Computed values

compound & system & method & remark & energy of the final state relative to the neutral passivated site alone and an electron at the conduction edge of 4H-SiC [eV] \\
\hline
trivalent carbon defect bonded to three silicon atoms near the interface of SiO$_{2}$ on the polar faces of 4H-SiC & 0.8 Å into the 4H-SiC from interface 2, the C face, (000-1), of 4H-SiC against SiO2, total charge -1, reaction: C-H → bare C + H in a nearby bond & DFT (r2SCAN) & one path at one site in one model; the bonds that change differ from those named; the products have a lower arrangement; the same calculation in HSE06 missed its lab check & 3.73 \\